| Formula | Space group | Method | Largest spin moment within a sphere [μB] |
|---|---|---|---|
| La2MnNi2 | Immm | DFT (r2SCAN) | 3.80 |
| Rb4SrMn3F12 | Im-3m | r2SCAN+U | 4.18 |